Task: estimate the r2SCAN+SOC result for Ti5Ge3O (P63/mcm).
Answer: electronic density of states near the Fermi level (within about 0.4 eV) 0.531 states/eV per atom